First-principles data

LAK run on PdCoOS (R3m), fluorine at the oxygen position, 1 in 7 (remark: doubtful: it includes the strain energy of another functional's geometry) finished: substitution energy E_sub = -0.95 eV
DFT-PBE run on EuS(001) surface (Fm-3m), 5.7 Å film finished: magnetic moment = 3.49 μ_B/atom